First-principles data

Crystal & Space group & System & Method & Remark & Result \\
\hline
AgAuS & No. 70 & +2.4% equibiaxial strain in (001) & PET-OMat-S (machine-learned potential) & - & E$_{strain}$ 1.144 meV/atom; average in-plane normal stress (+ tensile, − compressive) 0.448 GPa \\
Ta$_{2}$WN$_{3}$ & No. 143 & - & PW91 & - & electronic density of states near the Fermi level (within about 0.4 eV) 0.392 states/eV per atom \\
Lu4CoSn8 & Pmm2 & -0.5% biaxial strain in the (001) plane & r2SCAN meta-GGA & - & volume 24 A^3/atom \\
Sn$_{2}$SiC & No. 8 & - & r2SCAN meta-GGA & - & avg. 1NN shell distance (Sn site) 2.810 Å \\
ScB3O6 & C2 & - & DFT (PBE) & - & hole effective mass m$_{h}$* harmonically averaged over directions 2.259 m₀; Hill-averaged shear modulus G$_{H}$ 23.84 GPa; polycrystalline Young's modulus (Hill) 65.43 GPa \\
HgSO$_{4}$ & No. 216 & - & DFT (PBE) & doubtful & hole effective mass m$_{h}$* harmonically averaged over directions 7.180 m₀ \\
Sr2TiGeO6 & I4/m & on the lattice of Sr2TiPbO6 & vdW-DF2 & doubtful & electron effective mass m* 0.43 m₀ \\
Hf3Se5S & - & sheet & TPSS & - & electron effective mass m* 0.36 m₀ \\